Simulation summary

Calculations on the (310) surface of Sc4C3 in I-43d with r2SCAN (remark: may be polar) yield a surface energy of 1.9 J/m2.
Calculations on Sc2Zr5O13(3-1-21) surface in R3, #146 with r2SCAN yield a surface energy of 1.3 J/m2.
With r2SCAN, we obtain for 4H-SiC(10-10) surface a surface energy of 3.2 J/m2. In the lab, SiC (phase not stated) shows a mean surface energy of 2.8 J/m² (ceramic).
With r2SCAN, we obtain for ordered Sn0.25Ge0.75O2(10-11) surface in P3221, #154 a surface energy of 1.0 J/m2.
With r2SCAN, we obtain for MgGaF5(001) surface in P-1, #2 a surface energy of 0.4 J/m2.
Calculations on the (001) surface plane of Al2Ge4O10(O2) in P-1, #2 with r²SCAN+rVV10 yield a surface energy of 0.2 J/m2.
Calculations on monoclinic Gd2MoO6(241) surface with r²SCAN+U yield a surface energy of 1.0 J/m2.
With PBEsol, we obtain for the (110) surface of ScTaRu2 in Fm-3m a surface energy of 2.6 J/m2.